DFT results

| crystal | space group | case | functional | remark | result |
|---|---|---|---|---|---|
| Al- and Nb-codoped o-HfO2 (Pca2₁), Al at 6.25% and Nb at 6.25% of the cation sublattice | - | biaxially strained (-2%) (001) film, single Hf28Al2Nb2O64 SQS, coherent polarization reversal, O-crossing path through Pbcm (cation planes traversed) | r2SCAN+rVV10 | - | mean displacement of the anion sublattice relative to the cation sublattice 0.714 angstrom; path-averaged effective charge of an anion -1.97 e |
| α-quartz germanium dioxide | - | pair made of a substitutional Hf impurity at the Ge site and a H interstitial defect, charge 0, spin 1/2, about C1 symmetry, nucleus: Ge with 4 O at 1.76 to 2.18 Å, with the most spin | PBEsol on HSE06 geometries | this charge is never the stable one | e²qQ/h of ⁷³Ge 19.8 MHz; net unpaired spin inside the atomic Voronoi polyhedron 0.364 electrons |
| zinc-blende gallium phosphide | F-43m, No. 216 | substitutional Os impurity at the Ga site, charge +1, atom: Ga with 4 P at 2.35 to 2.41 Å, 3.9 Å from the defect | PBEsol ΔSCF on r2SCAN geometries | such values missed their lab check, which had only other elements; one k-point can split like atoms by about 0.3 eV | Ga 2p core-level shift (CLS) referenced to the ideal bulk crystal 0.18 eV |
| dissociation of adsorbed SiH2Cl2 into adsorbed SiHCl2 and adsorbed H on the Si-terminated (011) surface of IrSi (b < a < c setting) precovered with 19.1 Ir per nm² | - | surface cell area 1.57 nm² | r2SCAN+rVV10//rev-vdW-DF2 | the same calculation in rev-vdW-DF2 missed its lab check on clean surfaces' barriers; an adsorbed state may be short-lived; the saddle is mainly another motion than the bond's breaking | reverse activation energy relative to the separately adsorbed products 2.19 eV |
| zinc-blende gallium arsenide | - | pair made of a substitutional Si impurity at the As site and a vacancy on the Ga sublattice, μ_tot(q = 0) = 0 μB, μ_tot(q = -1) = 1 μB | r²SCAN | it has rearranged away from the named sites; the same atoms are lower as another defect; one charge is never the lowest (negative U); one vibration describes it poorly; from an extrapolated curve; such values missed their lab check | electron–phonon coupling strength (Huang–Rhys factor) in charge state 0, from the geometry of charge state -1 18 |
| Q³ α-cristobalite SiO2(101) surface (4.9 SiOH nm⁻²) | - | band of the rock of CH3 bonded to C (the highest in wavenumber of 5 such; 3 modes per cell) at the reacting site after the step O-H* + Hf(OiPr)4 → O-Hf(OiPr)3* + iPrOH, cell area 1.6 nm² | r2SCAN+rVV10 | such values missed their lab check in r2SCAN+rVV10; the product may have lower forms | lowest harmonic frequency in the band 1182 cm-1; maximum harmonic wavenumber among the band's modes 1188 cm-1 |
| cubic Y2O3 | Ia-3 | Mn on Y's site, charge -1, spin 5/2, on the Y site with 6 O at a mean 2.28 Å, about S6 symmetry, nucleus: Mn with 6 O at 2.30 Å, part of the defect and with the most spin | r2SCAN on HSE06 geometries | transition-metal guests' couplings missed their lab check; the orbital term is left out, and may be large | isotropic part of the manganese-55 hyperfine interaction -128 MHz; ⁵⁵Mn dipolar HFC constant (A∥ − A_iso)/2 -1.75 MHz |
| PtS2/CuBiP2S6 heterostructure (monolayer on polar monolayer) | - | √3×√3 PtS2 on the Cu-free side of the 1×1 polar layer, rotated 30°, polar layer strained to match and polarized away from the interface | rev-vdW-DF2 | not checked against measurements | d_int (distance between the layers' facing atomic planes) 2.990 angstrom; electric potential of the vacuum above relative to the vacuum below -0.479 V |
| Ca- and Ta-codoped o-ZrO2 (Pca2₁), Ca at 6.25% and Ta at 12.5% of the cation sublattice | - | fully relaxed, one Zr26Ta4Ca2O64 special quasirandom structure (SQS), single-domain, x_1 along the long axis and x_3 along P, with P referenced to fluorite | LDA | not checked against measurements | stiffness tensor element c11 375 GPa; stiffness tensor element c22 384 GPa; stiffness tensor element c33 379 GPa; stiffness tensor element c23 136 GPa; stiffness tensor element c13 129 GPa; stiffness tensor element c12 155 GPa |
| orthorhombic MgZnO2 | Pmc2_1, No. 26 | substitutional Pb impurity at the Mg site, ordered phase of the alloy | HSE06 | - | zero-phonon line (ZPL) for hole capture at q = 0 2.00 eV; reorganisation energy λ for hole capture by a centre of charge 0 1.05 eV; average vibrational quantum for hole capture by a center of charge 0 47 meV; lower-bound estimate of the Huang–Rhys parameter S for hole trapping in charge state 0 22.6; crossing-point barrier for nonradiative multiphonon hole capture by the center in charge state 0 0.21 eV; Eem (radiative h⁺ capture, initial charge 0) 0.95 eV |
| the reaction Al(CH3)2* → Al(CH3)* + CH3* on Al/Rh-terminated RhAl(110) precovered with 8.9 C per nm² | - | 1.01 nm² cell | r2SCAN+rVV10//rev-vdW-DF2 | the same calculation in rev-vdW-DF2 missed its lab check on clean surfaces' barriers; the surface itself rearranges; the layer rearranges into a lower form than its reference; the layer has a lower arrangement that the search missed; counts from the reactant's rearranged layer; the top may be too high, as its layer is in a higher form than the reactant's; may include a further rebuilding of the surface; the layer is metastable; no saddle, and the path may rise further | activation energy along the proposed path, from the adsorbed reactant 0.48 eV; maximum of the proposed path's energy profile (separately adsorbed products set to zero) 0.91 eV |
| w-aluminum nitride | - | pair made of a substitutional Hf impurity at the Al site and a substitutional Hf impurity at the Al site, spin-1/2 center with charge -1, near-Cs symmetry | DD-PBE0 on HSE06 geometries | - | total spin population on the Al atoms 0.23 electrons; total spin population on the Hf atoms 0.50 electrons; total spin population on the N atoms 0.27 electrons |